Calculated properties

Sr$_{3}$MgSe$_{2}$S$_{2}$ (P4mm, no. 99), periodic 4/4 multilayer by DFT (LDA) (remark: doubtful: it includes the strain energy of another functional's geometry) -> energy of formation -1.91 eV per atom
F4KLu (P4/mmm) by DFT (PBEsol) -> density 5.496 g/cm³, mean distance to the nearest neighbour 2.321 Å, lattice constant a 3.773 Å, lattice constant c 6.155 Å, mean distance from Lu to its 8 nearest neighbours 2.259 Å [experimental value: F4KLu (phase not stated): density = 5.2 g/cm³]
Ti$_{2}$HfTaC$_{2}$N$_{2}$ (C2/m, no. 12), periodic 2/2 multilayer by DFT (r2SCAN) -> density of states within about 0.4 eV of the Fermi level 0.332 states/eV per atom
intermetallic VCrPt$_{2}$ (P4/mmm, no. 123), periodic 1/1 multilayer by RPA@PBEsol (remark: doubtful: it includes the strain energy of another functional's geometry) -> energy of formation -0.40 eV per atom
hafnium zirconium niobium nitride HfZrNb$_{4}$N$_{2}$ (P4mm, no. 99), periodic 1/1 multilayer by DFT (r2SCAN) -> volume 15.2 Å³ per atom
ScSF (P4/nmm, no. 129) by optB86b-vdW -> mean electron mass 0.49 electron masses
Ag$_{2}$AsPSe$_{2}$ (P2$_{1}$/m, no. 11), periodic 1/1 multilayer by DFT (r2SCAN) -> mean distance from P to its 4 nearest neighbours 2.336 Å, mean distance from As to its 4 nearest neighbours 2.494 Å
barium silver arsenide BaAg$_{2}$As$_{2}$ (I4/mmm, no. 139) by MACE-MPA-0 (machine-learned potential) -> energy of formation -0.50 eV per atom
antifluorite Mg$_{2}$C by TM -> onset of strong absorption (10 per μm) 2.257 eV, reflectance at 589 nm 32.90 %, refractive index at 589 nm 3.673, extinction coefficient at 589 nm 0.238, refractive index at 193 nm 2.362, extinction coefficient at 193 nm 2.268
aluminum selenide AlSe (I4/mmm, no. 139) by PET-OMAD-S (machine-learned potential) -> energy of formation -0.58 eV per atom
intermetallic La$_{2}$AgAuIn$_{6}$ (P4mm, no. 99), periodic 1/1 multilayer by PET-OMAD-S (machine-learned potential) -> volume 25.0 Å³ per atom
scandium telluride Sc$_{2}$Te$_{3}$ (I4$_{1}$md, no. 109) by WC (remark: doubtful: it includes the strain energy of another functional's geometry) -> energy of formation -0.83 eV per atom
scandium aluminum gallium nitride Sc$_{2}$AlGaN$_{4}$ (Pm, no. 6), periodic 1/1 multilayer by hybrid DFT (HSE06) -> median energy of the optical transitions 7.482 eV
AgAuCu4 (Amm2), 1 + 1 superlattice by EAM (force field) -> bulk modulus 118 GPa
Ga$_{2}$AlBP$_{3}$Sb (P3m1, no. 156), periodic 2/2 multilayer by DFT (r2SCAN) -> volume 20.0 Å³ per atom
lithium lutetium palladium germanide LiLuPdGe (F$\bar{4}$3m, no. 216) by hybrid DFT (HSE06) -> mean electron mass 0.29 electron masses
Zr$_{8}$Cu$_{2}$AsP (P4/m, no. 83), periodic 2/2 multilayer by DFT (PBEsol) -> density of states within about 0.4 eV of the Fermi level 0.897 states/eV per atom
Zr2HfGeO8 (I-4), 1 + 1 superlattice by DFT (PBEsol) -> theoretical band gap 4.18 eV
Sr2AgHgBi2 (P3m1), 2 + 2 superlattice by hybrid DFT (HSE06) -> energy of formation -0.65 eV per atom
SrLiSbTe$_{3}$ (P2$_{1}$/m, no. 11) by DFT (r2SCAN) -> volume 32.3 Å³ per atom
intermetallic Mg$_{4}$RhAu$_{2}$Ag (R$\bar{3}$m, no. 166) by PET-OMat-S (machine-learned potential) -> elastic constant C44 25.91 GPa, Poisson's ratio (Hill average) 0.347, longitudinal speed of sound in a polycrystal 3.794 km/s, transverse speed of sound in a polycrystal 1.836 km/s, elastic Debye temperature 237.8 K
barium calcium indium antimonide Ba$_{2}$CaIn$_{2}$Sb$_{4}$ (C2/m, no. 12) by DFT (PBEsol) -> volume 32.5 Å³ per atom
Rb$_{2}$K$_{2}$AgAuP$_{2}$ (Pm, no. 6), periodic 2/2 multilayer by DFT (r2SCAN) -> energy of formation -0.50 eV per atom
ZnCdS2 (P4/mmm), 1 + 1 superlattice by DFT (r2SCAN) -> density 5.428 g/cm³, mean distance to the nearest neighbour 2.644 Å, lattice constant a 3.741 Å, lattice constant c 5.288 Å, mean distance from Cd to its 6 nearest neighbours 2.645 Å, mean distance from Zn to its 6 nearest neighbours 2.645 Å